Simulation summary

## monoclinic Rb2WO2F4 in P21/m, no. 11
r2SCAN results
bulk modulus B: 29 GPa